Calculated properties

Task: estimate the r2SCAN meta-GGA result for Mn2AlB in P63/mmc, hexagonal.
Answer: magnetic moment per atom 0.00 Bohr magnetons per atom

Q: What does HSE06 hybrid DFT give for Mg6SnO8 in Fm-3m, cubic?
A: The magnetic moment per atom is 0.00 Bohr magnetons per atom.

Q: What does r2SCAN+rVV10 give for CdIn2GeP4 in I-42m?
A: The magnetic moment per atom is 0.00 Bohr magnetons per atom.

Q: What does r2SCAN meta-GGA give for La2SnO in P3121?
A: The magnetic moment per atom is 0.00 Bohr magnetons per atom.

Q: What does r2SCAN+U+rVV10 give for Cr4O5F2 in C2221, orthorhombic?
A: The magnetic moment per atom is 0.00 Bohr magnetons per atom.

Task: estimate the HSE06 hybrid DFT result for Ba3Al3TaSi2O14 in P321, trigonal.
Answer: magnetic moment per atom 0.00 Bohr magnetons per atom

Task: estimate the r2SCAN+rVV10 result for CsNb10P5S10 in Amm2, orthorhombic.
Answer: magnetic moment per atom 0.00 Bohr magnetons per atom

Task: estimate the r2SCAN meta-GGA result for CdZn2F6 in Pbcn, orthorhombic.
Answer: magnetic moment per atom 0.00 Bohr magnetons per atom

Task: estimate the r2SCAN meta-GGA result for CaCu4Au3O12 in Im-3, cubic.
Answer: magnetic moment per atom 0.03 Bohr magnetons per atom

Task: estimate the r2SCAN+rVV10 result for NaGe30MoTe32 in R3m, rhombohedral (remark: the magnetic order is undecided).
Answer: magnetic moment per atom 0.05 Bohr magnetons per atom

Q: What does r2SCAN+U give for CrTiTaO6 in Cmm2, orthorhombic?
A: The magnetic moment per atom is 0.00 Bohr magnetons per atom.

Task: estimate the r2SCAN meta-GGA result for Pb4SiS5 in P1, triclinic.
Answer: magnetic moment per atom 0.00 Bohr magnetons per atom

Task: estimate the r2SCAN meta-GGA result for lanthanum orthotantalate in Pna21, orthorhombic.
Answer: magnetic moment per atom 0.00 Bohr magnetons per atom

Q: What does r2SCAN meta-GGA give for Co2Ge3 in P-3m1, trigonal (remark: the magnetic order is undecided)?
A: The magnetic moment per atom is 0.02 Bohr magnetons per atom.

Q: What does r2SCAN+rVV10 give for Zn2Al3Sb3Te2 in Imm2, orthorhombic?
A: The magnetic moment per atom is 0.00 Bohr magnetons per atom.

Task: estimate the r2SCAN+U result for iron(II) orthogermanate in Fd-3m, cubic.
Answer: magnetic moment per atom 0.00 Bohr magnetons per atom

Task: estimate the r2SCAN meta-GGA result for Cd3SiO5 in P4/nmm.
Answer: magnetic moment per atom 0.00 Bohr magnetons per atom

Q: What does r2SCAN meta-GGA give for NiCu4Ge in P21/m?
A: The magnetic moment per atom is 0.00 Bohr magnetons per atom.

Q: What does r2SCAN meta-GGA give for Re5CN2 in P63/mmc, hexagonal?
A: The magnetic moment per atom is 0.00 Bohr magnetons per atom.

Q: What does r2SCANh give for In7Al8IrO24 in P-3m1, trigonal?
A: The magnetic moment per atom is 0.00 Bohr magnetons per atom.

Task: estimate the r2SCAN+U result for Ba10CoMo9O40 in I-4, tetragonal (remark: the magnetic order is undecided).
Answer: magnetic moment per atom 0.02 Bohr magnetons per atom

Task: estimate the r2SCAN meta-GGA result for OsAl6 in Cmcm, orthorhombic.
Answer: magnetic moment per atom 0.00 Bohr magnetons per atom

Task: estimate the r2SCAN meta-GGA result for LaNiSi2 in Cmcm, orthorhombic.
Answer: magnetic moment per atom 0.00 Bohr magnetons per atom

Task: estimate the r2SCAN meta-GGA result for ScCoSi in P4/nmm, tetragonal (remark: the magnetic order is undecided).
Answer: magnetic moment per atom 0.00 Bohr magnetons per atom

Q: What does r2SCAN meta-GGA give for Ta2Nb3C4 in C2/m?
A: The magnetic moment per atom is 0.00 Bohr magnetons per atom.

Task: estimate the vdW-DF-cx result for TaSeBr in R3m, rhombohedral.
Answer: magnetic moment per atom 0.00 Bohr magnetons per atom

Q: What does r2SCAN meta-GGA give for Hf4TiTe4 in I4/m?
A: The magnetic moment per atom is 0.00 Bohr magnetons per atom.

Task: estimate the r2SCAN meta-GGA result for Hf4OsIrPd2Sn2AsTe in R3m.
Answer: magnetic moment per atom 0.00 Bohr magnetons per atom

Task: estimate the HSE06 hybrid DFT result for Au17GaAl18S36 in Amm2.
Answer: magnetic moment per atom 0.00 Bohr magnetons per atom

Task: estimate the GGA-PBEsol result for ScCoAl in Pnma, orthorhombic.
Answer: magnetic moment per atom 0.00 Bohr magnetons per atom

Task: estimate the GGA-PBEsol result for HfTa2B6 in P6/mmm, hexagonal.
Answer: magnetic moment per atom 0.00 Bohr magnetons per atom

Task: estimate the r2SCAN+U result for FeAlGe2O7 in P-1, triclinic.
Answer: magnetic moment per atom 0.00 Bohr magnetons per atom